Simulation summary

## Pd6PH2 [P21/m]
r²SCAN results
shear elastic modulus: 29 GPa
elastic modulus: 82 GPa

## ThGd2SrAs4 [P2/c, no. 13]
HSE06 results
calculated minimum direct band gap: 0.11 eV

## SiO4Se [P21/c, no. 14]
derived from HSE06, and from the Bethe-Salpeter equation (on r²SCAN's bands, from G0W0's gap), with any spin-orbit correction results
excitation energy of the lowest optically active exciton, including any spin-orbit correction: 4.88 eV

## Zr4O5N2 [Cc, no. 9]
r²SCAN results
bulk modulus B0: 212 GPa

## MgAl8O12(NO3)2 [P-3]
the Bethe-Salpeter equation for an X-ray absorption spectrum (on r²SCAN's bands) results
N K-edge XANES first-peak cross section (BSE): 7.09 Mb

## VBaO3 [P63/mmc, no. 194]
PBEsol results
bulk modulus B0: 131 GPa

## lithium vanadium disulfide [P63/mmc, no. 194], temperature: 300, mass of: Li, mass: 23.0
Boltzmann equation in r²SCAN, with Li's mass set to 23 results
remark: without scattering by spins
b-direction κph at room temperature from the Peierls–Boltzmann equation at the r²SCAN level, with one element assigned a different atomic mass: 8.98 W m⁻¹ K⁻¹
κph ∥ c (300 K, phonon BTE, DFT-r2SCAN, modified mass for one element): 3.04 W m⁻¹ K⁻¹

## BONH2 [P212121, no. 19]
r²SCAN results
bulk modulus B0: 96 GPa

## Sn8Ge3Si [P-4]
r²SCAN results
shear elastic modulus: 29 GPa
elastic modulus: 73 GPa

## MoK3O4 [Pnma, no. 62]
r²SCAN+U results
remark: the magnetic order is undecided
maximum local moment m_max: 0.39 μB
Js: 0.08 T
energetic preference for ferromagnetism over the lowest-lying alternative ordering: 0.0 meV per magnetic atom

## Sn3Na2CsSb3 [P3m1, no. 156]
HSE06 results
calculated Eg: 0.37 eV

## HgI2-type zinc chloride
HSE06+D3 results
HSE06 maximum zone-center phonon frequency without the non-analytical term correction: 320 cm⁻¹
HSE06-calculated scattering efficiency S of the strongest Raman band above 50 cm⁻¹: 164.7 10⁻⁹ per cm and steradian
fraction of the total integrated Raman intensity in the strongest peak (HSE06): 58 %
HSE06 Raman efficiency summed over all non-longitudinal modes above 50 cm⁻¹: 285.3 10⁻⁹ per cm and steradian

## InBaBrF [Cmcm, no. 63]
r²SCAN results
magnetic moment: 0.00 Bohr magnetons per atom

## BeSiP2(210) surface [Pna21, no. 33]
r²SCAN results
remark: may be polar
surface energy: 1.14 J m⁻²

## Sr2Zr7O16 [P-31m]
r²SCAN results
ρ: 5.53 g/cm3
cohesive energy of the solid: 7.18 eV/atom

## Ni2SrSi [R-3m, no. 166]
r²SCAN results
ΔHf: -0.49 eV/atom

## Ti6LiN7 [R-3, no. 148]
r²SCAN results
magnetic moment: 0.00 Bohr magnetons per atom

## zinc oxide [P63mc, no. 186]
r²SCAN results
ρ: 5.73 g/cm3
ΔE vs. competing phases: -966 meV atom⁻¹
cohesive energy of the solid: 3.79 eV/atom
experiment: ZnO (hexagonal, P63mc): cohesive energy = 3.7563 eV per atom (0 K); ZnO (zincite, P63mc): density = 5.6 g/cm³

## MgNaCl3 [Pnma, no. 62]
DD-RSH-CAM results
calculated bandgap difference (lowest direct − fundamental, DD-RSH-CAM): 0.00 eV

## RhNa9Si6O18 [R3, no. 146]
r²SCAN+rVV10 results
shear elastic modulus: 48 GPa
elastic modulus: 123 GPa

## VCaKO4 [Cmcm, no. 63]
HSE06 results
ρ: 3.02 g/cm3
ΔE vs. competing phases: -11 meV atom⁻¹

## Hf3PbO8 [P2, no. 3]
HSE06 results
calculated Eg: 4.10 eV

## Al2MgSc [P3m1, no. 156]
r²SCAN+rVV10 results
shear elastic modulus: 39 GPa
elastic modulus: 101 GPa

## Mg2Ga2C5N10 [P-1, no. 2]
r²SCANh results
V/N: 11.1 Å³/atom